DFT results

| formula | symmetry | system | functional | remark | result |
|---|---|---|---|---|---|
| CrRh₂ | - | (101̄0)-oriented film, about 12 Å thick | DFT-PBEsol | - | density of states within about 0.2 eV of the Fermi level 1.262 states/eV per atom; spin polarisation near the Fermi level 8.90 %; largest spin moment on one atom 2.264 μB |
| Sc2PtPd | - | (110) film, about 9 Å thick, with Ni for the outermost Pd | HISS+SOC | - | density of states within about 0.2 eV of the Fermi level 0.419 states/eV per atom |
| Sr₃BiS₄(100) surface | I4/mmm | 6.0 Å film | DFT (r2SCAN) | - | density of states within about 0.2 eV of the Fermi level 0.346 states/eV per atom |
| HfWN(112̄0) surface | P3m1 | 4.7 Å film | hybrid DFT (HSE06) | - | density of states within about 0.2 eV of the Fermi level 0.272 states/eV per atom |
| TiAg₂(101̄1) surface | P6/mmm | 8.9 Å film | DFT-PBEsol | - | density of states within about 0.2 eV of the Fermi level 1.078 states/eV per atom |
| AgCuZn₂(112̄0) surface | R3̄m | 6.9 Å film | DFT (r2SCAN) | doubtful | density of states within about 0.2 eV of the Fermi level 0.386 states/eV per atom |
| HfPt₃Pd₄(010) surface | Immm | 6.0 Å film | r²SCAN+SOC | - | density of states within about 0.2 eV of the Fermi level 0.911 states/eV per atom |
| Sc₅RhAg₄(101) surface | P4/mmm | 13.0 Å film | hybrid DFT (HSE06) | - | density of states within about 0.2 eV of the Fermi level 0.551 states/eV per atom |